* LaSbS2Br2 in P21/c, #14: r2SCAN+rVV10 shifted to the HSE06 gap refractive index nb at 589 nm 2.52, refractive index at 5° from [001] at a wavelength of 589 nm 2.53, 589 nm index of refraction with vibration direction approximately normal to (100) 2.59
* C2H8Br3CdN in P21/c, #14: r2SCAN+rVV10 shifted to the HSE06 gap n(589 nm) for E ⊥ bc 1.80, refractive index nb at 589 nm 1.82, refractive index along the c axis at 589 nm 1.84
* TlSbTeSe in R3m: r2SCAN+rVV10 shifted to the HSE06 gap ordinary-ray index of refraction at a wavelength of 589 nm 6.53, refractive index along the c axis at 589 nm 6.61
* SrNb2O6 in P-31m: r2SCAN shifted to the HSE06 gap ordinary-ray index of refraction at a wavelength of 589 nm 2.13, refractive index along the c axis at 589 nm 1.98
* bismuth orthoborate (BiBO3) in R3m, #160: r2SCAN shifted to the HSE06 gap+SOC ordinary-ray index of refraction at a wavelength of 589 nm 2.24, refractive index along the c axis at 589 nm 2.06
* MnSn2F6 in C2/c, #15: r2SCAN+U shifted to the HSE06 gap n(589 nm) nearly ⊥ ab 1.68, refractive index nb at 589 nm 1.71, index of refraction at 589 nm along a principal axis tilted 4° from a 1.72
* PbInBr3 in P21/m: r2SCAN shifted to the HSE06 gap+SOC refractive index at 33° from [001] at a wavelength of 589 nm 2.50, index of refraction at 589 nm along a principal axis tilted 39° from a 2.61, refractive index nb at 589 nm 2.64
* K2TlGaO4 in I-4, #82: r2SCAN shifted to the HSE06 gap ordinary-ray index of refraction at a wavelength of 589 nm 1.99, refractive index along the c axis at 589 nm 1.94
* EuGe(PO4)2 in C2/m, #12: r2SCAN shifted to the HSE06 gap refractive index nb at 589 nm 1.69, index of refraction at 589 nm along a principal axis tilted 18° from a 1.69, refractive index at 13° from [001] at a wavelength of 589 nm 1.76
* CsRbGeCl4 in I4mm, #107: r2SCAN+rVV10 shifted to the HSE06 gap ordinary-ray index of refraction at a wavelength of 589 nm 2.61, refractive index along the c axis at 589 nm 1.89
* C18H26N2O10P2 in P-1: r2SCAN+rVV10 shifted to the HSE06 gap index of refraction at 589 nm along a principal axis tilted 34° from a 1.53, refractive index at 50° from [001] at a wavelength of 589 nm 1.74, refractive index at 589 nm nearly normal to the ac plane 1.76
* RbRuS2 in C2/c: r2SCAN+rVV10 shifted to the HSE06 gap 589 nm index of refraction with vibration direction approximately normal to (100) 2.09, refractive index nb at 589 nm 2.36, refractive index at 9° from [001] at a wavelength of 589 nm 3.43
* Bi4MgS7 in Cm, #8: r2SCAN shifted to the HSE06 gap+SOC index of refraction at 589 nm for light polarized perpendicular to the ab-plane 3.92, refractive index na at 589 nm 4.22, refractive index nb at 589 nm 4.33
* RbK2Pb2F7 in C2/m: r2SCAN shifted to the HSE06 gap+SOC index of refraction at 589 nm along a principal axis tilted 4° from a 1.62, refractive index nb at 589 nm 1.62, n(589 nm) nearly ⊥ ab 1.63
* Hf2ON2 in C2, #5: r2SCAN shifted to the HSE06 gap refractive index at 33° from [001] at a wavelength of 589 nm 2.54, refractive index nb at 589 nm 2.66, index of refraction at 589 nm along a principal axis tilted 15° from a 2.68
* BaH2I in Fmmm, #69: r2SCAN+rVV10 shifted to the HSE06 gap refractive index na at 589 nm 2.01, refractive index nb at 589 nm 1.98, refractive index along the c axis at 589 nm 1.94
* Pb3EuI8 in R-3m: r2SCAN+rVV10 shifted to the HSE06 gap ordinary-ray index of refraction at a wavelength of 589 nm 2.29, refractive index along the c axis at 589 nm 2.22
* KDyGe2O6 in C2/c, #15: r2SCAN shifted to the HSE06 gap refractive index at 14° from [001] at a wavelength of 589 nm 1.72, refractive index nb at 589 nm 1.75, index of refraction at 589 nm along a principal axis tilted 28° from a 1.76
* Cs2RbOF in Cmcm, #63: r2SCAN+rVV10 shifted to the HSE06 gap refractive index na at 589 nm 1.82, refractive index nb at 589 nm 1.81, refractive index along the c axis at 589 nm 1.72
* NiWO(PO4)2 in Pnma, #62: r2SCAN+U shifted to the HSE06 gap refractive index na at 589 nm 1.99, refractive index nb at 589 nm 1.83, refractive index along the c axis at 589 nm 1.88
* K4ZnP2S8 in P-1, #2: r2SCAN+rVV10 shifted to the HSE06 gap index of refraction at 589 nm along a principal axis tilted 37° from a 2.05, refractive index at 43° from [001] at a wavelength of 589 nm 2.09, refractive index at 47° from [001] at a wavelength of 589 nm 2.16
* brannerite-type thorium titanate: r2SCAN shifted to the HSE06 gap refractive index at 11° from [001] at a wavelength of 589 nm 2.18, refractive index nb at 589 nm 2.20, index of refraction at 589 nm along a principal axis tilted 40° from a 2.22
* KTbGeS4 in P21, #4: r2SCAN+rVV10 shifted to the HSE06 gap n(589 nm) nearly ⊥ ab 2.24, refractive index nb at 589 nm 2.30, index of refraction at 589 nm along a principal axis tilted 4° from a 2.36
* InGaSnF6 in P3m1, #156: r2SCAN+rVV10 shifted to the HSE06 gap ordinary-ray index of refraction at a wavelength of 589 nm 1.87, refractive index along the c axis at 589 nm 1.81